1. Sc2BiAlO6 (R3): SevenNet-0 (machine-learned potential) c44 68.60 GPa, Poisson's ratio νH in the Hill approximation 0.286, longitudinal wave velocity of the polycrystalline aggregate 6.281 km s⁻¹, aggregate shear-wave velocity VS 3.438 km s⁻¹, Debye temperature from elastic constants 501.2 K
2. wurtzite InAs (P63mc): LAK lowest optical-branch frequency at the BZ center (negative for an imaginary mode) 13.63 cm^-1